| crystal | symmetry | system | method | remark | result |
|---|---|---|---|---|---|
| CsCaLaI6 | P312 | - | DFT (LDA) | doubtful: it relaxed to a cell whose proportions differ from the given one's by over 8% | B0 14 GPa |
| InAlBP3 | P3m1, No. 156 | lattice fixed to that of InAlBAs3 | DFT-r2SCAN | without LO-TO splitting | highest phonon wavenumber at q = 0 (without LO–TO splitting) 648 cm-1 |